Calculated properties

Within r²SCAN, Zr$_6$Rh$_5$Au (Immm) is found to have an EFG tensor eigenvalue V$_{zz}$ for Au of -4.12 ×10²¹ V/m², an EFG asymmetry parameter η at the Au site of 0.30, a modulus of the gold nuclear quadrupole coupling e²Qq/h of 54.5 MHz and a highest ν$_{NQR}$(Au) of 27.7 MHz.

Within r²SCAN, YAu$_2$Si$_2$ (I4/mmm) is found to have an EFG tensor eigenvalue V$_{zz}$ for Y of 0.03 ×10²¹ V/m², an EFG tensor eigenvalue V$_{zz}$ for Au of -12.2 ×10²¹ V/m², an EFG asymmetry parameter η at the Au site of 0.00, a modulus of the gold nuclear quadrupole coupling e²Qq/h of 162 MHz, a highest ν$_{NQR}$(Au) of 80.9 MHz and an EFG tensor eigenvalue V$_{zz}$ for Si of -0.09 ×10²¹ V/m².